Simulation summary

Calculations on K₂SeI₄ [I4/mmm] with SevenNet-0 (machine-learned potential) (remark: without LO-TO splitting) yield a highest optical phonon frequency at Γ of 148 1/cm.

With DFT-r2SCAN, we obtain for gallium aluminum telluride (GaAlTe₂) [Pnma] a lowest ω_opt(Γ) (< 0 if imaginary) of 23.44 1/cm, an average lattice thermal conductivity at 300 K of 1.280 W/(m K) and a lattice thermal conductivity (κ_xx + κ_yy + κ_zz)/3 at 300 K with one isotope per element of 1.287 W/(m K).

Calculations on Cu₂Al₂Te₂SeS [P1] with DFT-r2SCAN yield an effective mass of electrons of 0.17 m_0.

Calculations on Al4PAs3 [P3m1] with DFT-r2SCAN yield a formation energy of -0.65 eV per atom.

With PBEsol+DMFT, we obtain for intermetallic Mn₃FeAl₄ [P4/mmm] a maximum long-time d-shell magnetic moment in the paramagnetic phase of 2.096 μ_B and a maximum instantaneous local moment of a d shell of 2.648 μ_B.

With DFT-r2SCAN, we obtain for Zr3NbGa2C2 [P3m1] a ρ(300 K) of 48.0 μΩ cm.

With PET-OMAD-S (machine-learned potential), we obtain for magnesium cadmium selenide (MgCd₃Se₄) [P4̄3m] a bulk modulus K of 49 GPa.

With DFT-HSE06, we obtain for Cd2HfO4 [C2/m] (+0.75% biaxial strain in the (001) plane) a maximum first-shell bond length around oxygen of 2.259 angstrom and a perpendicular strain ε_⊥ along the (001) normal of -0.102 %.

Calculations on Sr2Sb2O7 [Imma] (-1.6% biaxial strain in the (001) plane) with DFT-r2SCAN (remark: without LO-TO splitting) yield a highest optical phonon frequency at Γ of 810 1/cm.

With PET-MAD-S 1.6 (machine-learned potential), we obtain for Sn₅S₂Se₂Te [R3m] (in the Ge₅S₂Se₂Te lattice) a lowest ω_opt(Γ) (< 0 if imaginary) of 46.17 1/cm.

With DFT-r2SCAN, we obtain for Ge₃Si₅ [R3m] (+1.6% [0001] uniaxial strain) an energy difference ΔE with respect to the unstrained lattice of 2.970 meV per atom and a uniaxial stress (tension positive) of 2.813 GPa.

With DFT-PBEsol, we obtain for zinc indium gallium oxide (Zn₄InGaO₇) [P6₃/mmc] ((0001) plane strained biaxially by +1.2%) (remark: without LO-TO splitting) a highest optical phonon frequency at Γ of 613 1/cm.

With DFT (LDA), we obtain for Sb₄Se₄Br₃Cl [Cm] a lowest ω_opt(Γ) (< 0 if imaginary) of 25.75 1/cm.

With MS1, we obtain for hafnium gallium nitride (Hf₂GaN) [P6₃/mmc] a density of states within about 0.2 eV of the Fermi energy of 0.281 states/eV per atom.

Calculations on niobium cobalt silicide (NbCoSi) [P6̄2m] with MACE-MPA-0 (machine-learned potential) yield a lowest ω_opt(Γ) (< 0 if imaginary) of 116.0 1/cm.

Calculations on K₂AgSbO₄ [I4̄] ((001) plane strained biaxially by +2%) with AM05 yield a calculated band-gap energy of 0.90 eV.

With revTPSS, we obtain for PbS [R3m] a calculated band-gap energy of 1.62 eV. Measurements on PbS (phase not stated) find a band gap of 0.4 eV (298 K, depends on assumed effective masses, p-n junction measurements).

With PET-OMAD-S (machine-learned potential), we obtain for Ba₂AsP₇ [P1] (remark: without LO-TO splitting) a highest optical phonon frequency at Γ of 449 1/cm.

With DFT-HSE06, we obtain for SrPdPt2O6 [Cmmm] (+3% biaxial strain in the (100) plane) (remark: doubtful) a calculated band-gap energy of 1.24 eV.

Calculations on ZnMg₃S₃Se [R3m] (in the CdMg₃S₃Se lattice) with DFT-r2SCAN yield a static k value of 7.9.

With DFT-r2SCAN, we obtain for intermetallic YAu₂Zn₃ [P6/mmm] a formation energy of -0.54 eV per atom.

Calculations on intermetallic TiIn [Pmma] with DFT-PBEsol yield a calculated band-gap energy of 0.00 eV.

With HISS, we obtain for niobium tungsten ruthenium silicide (NbWRu₆Si₄) [I4/mmm] (under 4 GPa pressure) an average volume per atom of 12.8 Å3/atom.

With DFT-r2SCAN, we obtain for cesium lanthanum telluride (CsLaTe₂) [R3m] (-1.2% [112̄0] uniaxial strain) an average volume per atom of 43.8 Å3/atom.